DFT results

Within DFT-r2SCAN, rhombohedral Al$_3$PdSc$_2$ in R-3m, rhombohedral is found to have a colour CIELAB (L*) of 79, a colour CIELAB (a*) of -1, a colour CIELAB (b*) of 10 and a colour CIELAB (C*) of 10.
orthorhombic Ga$_3$AgBa$_2$ in Fmmm, orthorhombic was studied in DFT-r2SCAN, where its colour CIELAB (L*) equals 73, its colour CIELAB (a*) equals 11, its colour CIELAB (b*) equals 10 and its colour CIELAB (C*) equals 15.
tetragonal Al$_5$Sc$_4$La in P4/mmm, tetragonal was studied in DFT-r2SCAN, where its colour CIELAB (L*) equals 81, its colour CIELAB (a*) equals 0.00, its colour CIELAB (b*) equals 1 and its colour CIELAB (C*) equals 1.
Within DFT-r2SCAN, Ti3V2B6 in Cmmm is found to have a colour CIELAB (L*) of 76, a colour CIELAB (a*) of 0.00, a colour CIELAB (b*) of -1 and a colour CIELAB (C*) of 1.
Within DFT-r2SCAN, tetragonal Fe$_2$SrAs$_2$ in I4/mmm, tetragonal is found to have a colour CIELAB (L*) of 73, a colour CIELAB (a*) of 0.00, a colour CIELAB (b*) of 2 and a colour CIELAB (C*) of 2.
Within DFT-r2SCAN, tetragonal Pd$_2$Hf$_2$Sc in P4/mbm, tetragonal is found to have a colour CIELAB (L*) of 81, a colour CIELAB (a*) of -3, a colour CIELAB (b*) of 14 and a colour CIELAB (C*) of 14.
Within DFT-r2SCAN, hexagonal NiMnGe in P-62m, hexagonal is found to have a colour CIELAB (L*) of 75, a colour CIELAB (a*) of 1, a colour CIELAB (b*) of 0.00 and a colour CIELAB (C*) of 1.
Within DFT-r2SCAN, rhombohedral AlZnAg$_2$La$_4$ in R-3m, rhombohedral is found to have a colour CIELAB (L*) of 80, a colour CIELAB (a*) of -3, a colour CIELAB (b*) of 1 and a colour CIELAB (C*) of 3.
tetragonal Ga$_2$La$_4$N in I4/mmm, tetragonal was studied in DFT-r2SCAN, where its colour CIELAB (L*) equals 75, its colour CIELAB (a*) equals 2, its colour CIELAB (b*) equals 0.00 and its colour CIELAB (C*) equals 2.
Within DFT-r2SCAN, monoclinic Ir$_2$NiCo in C2/m, monoclinic is found to have a colour CIELAB (L*) of 86, a colour CIELAB (a*) of 1, a colour CIELAB (b*) of 1 and a colour CIELAB (C*) of 2.
Within DFT-r2SCAN, tetragonal Al$_2$Ga$_2$Sr in I4/mmm, tetragonal is found to have a colour CIELAB (L*) of 81, a colour CIELAB (a*) of 1, a colour CIELAB (b*) of -2 and a colour CIELAB (C*) of 2.
Within DFT-r2SCAN, hexagonal PdHfGe in P-62m, hexagonal is found to have a colour CIELAB (L*) of 74, a colour CIELAB (a*) of -2, a colour CIELAB (b*) of 0.00 and a colour CIELAB (C*) of 2.
tetragonal In$_4$ZnPd$_5$ in P4/mmm, tetragonal was studied in DFT-r2SCAN, where its colour CIELAB (L*) equals 73, its colour CIELAB (a*) equals 15, its colour CIELAB (b*) equals 7 and its colour CIELAB (C*) equals 16.
Within DFT-r2SCAN, orthorhombic SnCo$_2$Y$_2$C in Immm, orthorhombic is found to have a colour CIELAB (L*) of 75, a colour CIELAB (a*) of -3, a colour CIELAB (b*) of 11 and a colour CIELAB (C*) of 11.
Within DFT-r2SCAN, Mg5ZrZn6 in Cmmm is found to have a colour CIELAB (L*) of 85, a colour CIELAB (a*) of 0.00, a colour CIELAB (b*) of 1 and a colour CIELAB (C*) of 1.
Within DFT-r2SCAN, cubic AuAgSb in F-43m, cubic is found to have a colour CIELAB (L*) of 66, a colour CIELAB (a*) of 6, a colour CIELAB (b*) of -16 and a colour CIELAB (C*) of 18.
Within DFT-r2SCAN, tetragonal Mg$_3$Ca$_2$Sr in P4/mmm, tetragonal is found to have a colour CIELAB (L*) of 82, a colour CIELAB (a*) of -6, a colour CIELAB (b*) of 2 and a colour CIELAB (C*) of 6.
Within DFT-r2SCAN, orthorhombic AlPtBa in Pnma, orthorhombic is found to have a colour CIELAB (L*) of 79, a colour CIELAB (a*) of -1, a colour CIELAB (b*) of 4 and a colour CIELAB (C*) of 4.
LaMg5Ag2 in Immm was studied in DFT-r2SCAN, where its colour CIELAB (L*) equals 86, its colour CIELAB (a*) equals 4, its colour CIELAB (b*) equals 8 and its colour CIELAB (C*) equals 9.
Within DFT-r2SCAN, hexagonal Zn$_3$PtY$_3$Ge$_2$ in P-62m, hexagonal is found to have a colour CIELAB (L*) of 74, a colour CIELAB (a*) of 2, a colour CIELAB (b*) of 1 and a colour CIELAB (C*) of 3.
rhombohedral ZnRh$_4$Ti$_3$ in R-3m, rhombohedral was studied in DFT-r2SCAN, where its colour CIELAB (L*) equals 75, its colour CIELAB (a*) equals 0.00, its colour CIELAB (b*) equals -4 and its colour CIELAB (C*) equals 4.
CrRh5Pt2 in I4/mmm was studied in DFT-r2SCAN, where its colour CIELAB (L*) equals 90, its colour CIELAB (a*) equals 1, its colour CIELAB (b*) equals 2 and its colour CIELAB (C*) equals 2.
Within DFT-r2SCAN, Ba2CuZn6Al in R-3m is found to have a colour CIELAB (L*) of 83, a colour CIELAB (a*) of -2, a colour CIELAB (b*) of 2 and a colour CIELAB (C*) of 3.
Within DFT-r2SCAN, Mg3Hf2TaN6 in C2/m is found to have a colour CIELAB (L*) of 47, a colour CIELAB (a*) of -2, a colour CIELAB (b*) of -13 and a colour CIELAB (C*) of 14.
Within DFT-r2SCAN, orthorhombic NpSiH in Cmcm, orthorhombic is found to have a colour CIELAB (L*) of 71, a colour CIELAB (a*) of 3, a colour CIELAB (b*) of 1 and a colour CIELAB (C*) of 3.
orthorhombic Ga$_5$La$_3$ in Cmcm, orthorhombic was studied in DFT-r2SCAN, where its colour CIELAB (L*) equals 78, its colour CIELAB (a*) equals 0.00, its colour CIELAB (b*) equals 4 and its colour CIELAB (C*) equals 4.
Within DFT-r2SCAN, tetragonal AlNb$_5$Sb$_2$ in I4/mcm, tetragonal is found to have a colour CIELAB (L*) of 79, a colour CIELAB (a*) of 0.00, a colour CIELAB (b*) of 3 and a colour CIELAB (C*) of 3.
trigonal Pt$_2$MgYGe$_2$ in P-3m1, trigonal was studied in DFT-r2SCAN, where its colour CIELAB (L*) equals 71, its colour CIELAB (a*) equals 8, its colour CIELAB (b*) equals 7 and its colour CIELAB (C*) equals 11.
Within DFT-r2SCAN, orthorhombic Ag$_2$IrY$_3$ in Cmmm, orthorhombic is found to have a colour CIELAB (L*) of 72, a colour CIELAB (a*) of 5, a colour CIELAB (b*) of 9 and a colour CIELAB (C*) of 10.
ZrIrPdIn in F-43m was studied in DFT-r2SCAN, where its colour CIELAB (L*) equals 70, its colour CIELAB (a*) equals 5, its colour CIELAB (b*) equals -2 and its colour CIELAB (C*) equals 5.
Within DFT-r2SCAN, V4Mo3Al in P4/mmm is found to have a colour CIELAB (L*) of 81, a colour CIELAB (a*) of 3, a colour CIELAB (b*) of 0.00 and a colour CIELAB (C*) of 3.
tetragonal Co$_2$YSiP in I4mm, tetragonal was studied in DFT-r2SCAN, where its colour CIELAB (L*) equals 68, its colour CIELAB (a*) equals 2, its colour CIELAB (b*) equals 0.00 and its colour CIELAB (C*) equals 2.